Computed values

Calculations on MgZnO2 (Pmc21) with In on 6.25% of the Mg sites (1.3×10²¹ cm⁻³) (ordered alloy, periodic array of neutral dopants, at the undoped r2SCAN lattice, no spin-orbit coupling) with r2SCAN (remark: the same calculation in HSE06 missed its lab check) yield a computed bandgap shift of the undoped host with the same number of added electrons and a uniform compensating background of -0.030 eV, an optical gap widening in a charged cell of the undoped host with as many extra electrons and a uniform positive background of 1.085 eV, an optical mass m<sub>opt</sub> with the donors replaced by host atoms and jellium at the same free-electron count of 0.505 m0 and an unscreened ω<sub>p</sub> of the jellium-compensated pristine host at equal electron concentration of 1.90 eV. Calculations on Al in place of Zr at the 180° domain wall on (100) in polar orthorhombic (Pca21) ZrO2 (with the tetragonal pattern kept and the polar layers in register, charge -1, defect at (0, 0, 0) of the non-polar parent's cell, one defect per 51 Å² of wall, wall moving with oxygen staying in its cation tetrahedron) with PBEsol on r²SCAN+rVV10 geometries (remark: not checked against measurements; depends on the cell's width) yield an intrinsic domain-wall motion barrier (no defect) for the same wall area of 0.198 eV.